Calculated properties

4H-SiC (P6₃mc), Cl–C defect pair (Cl_C–C_Si), 4H polytype, charge +2, spin 1/2, on the hexagonal site of Si and the quasi-cubic site of C, about Cs symmetry, nucleus: Si with 4 C at 1.87 to 1.91 Å, 2.61 Å from the atom with the most spin, mean of 2 alike
functional: PBEsol on HSE06 geometries
spin density integrated over the atom's Voronoi cell: 0.038 electrons

monoclinic HfO2 (P21/c), F on O's site next to S on O's site, charge 0, spin 1/2, on the O site with 3 Hf at a mean 2.08 Å and the O site with 3 Hf at a mean 2.08 Å, about C1 symmetry, nucleus: Hf with 7 O at 2.04 to 2.27 Å, 5.61 Å from the atom with the most spin
functional: HSE
remark: this charge is never the stable one
spin density integrated over the atom's Voronoi cell: 0.005 electrons
N_d↑ − N_d↓ in the atom's PAW sphere: 0.005 electrons